DFT results

Within r2SCAN+rVV10, double perovskite Cs2KTbCl6 is found to have a max. NQR freq. (Cl) of 1.75 MHz.
Within r²SCAN, Mg7Pd2Zn [P3m1] is found to have a rigidity modulus of 22.9 GPa, a Young modulus of 60.3 GPa, a Poisson's ratio ν of 0.32, a mass density of 3.72 g/cm^3, a K of 55.3 GPa and an elastic anisotropy (universal index) of 0.19.
Within r2SCAN+rVV10, KTl2SbCl6 [R3] is found to have an occupied Sb 5s band center relative to the valence band maximum of -6.92 eV, an antimony 5p occupation number per atom of 1.9, a chlorine 3p occupation number per atom of 5.5 and an occupied Cl 3p band center relative to the valence band maximum of -2.12 eV.
Within HSE, KLi6ZrO6 [R-3m] is found to have a computed E_gap of 0.00 eV.